trigonal CdBe2N2 (No. 164), cell parameters taken from MgBe2N2 | GGA-PBEsol (remark: without LO-TO splitting) | highest zone-center phonon frequency: 907 cm⁻¹
NiSnS2 (P-3m1) | MACE-MPA-0 (machine-learned potential) (remark: without LO-TO splitting) | highest zone-center phonon frequency: 228 cm⁻¹
Al3As2Sb (P3m1), +1% biaxial strain in the (10-10) plane | PET-OMat-S (machine-learned potential) | volume: 26.0 Å³ per atom
NiCu3 (Cmmm), at 1.5 GPa | r²SCAN | calculated band gap: 0.00 eV [measured: Cu0.75Ni0.25 (alloy, Fm-3m) at ambient pressure: band gap 0 eV (metallic, no gap)]